DFT-r2SCAN predicts that Mg<sub>2</sub>TiAu<sub>3</sub> (P4/mmm) has a Fermi-level DOS including spin-orbit effects of 0.47 per eV per atom.

DFT-r2SCAN gives Mg<sub>2</sub>IrH<sub>7</sub> (R-3m) a m<sub>h</sub>* (ab plane) of 2.5 m0 and a m<sub>h</sub>* along c of 1.6 m0.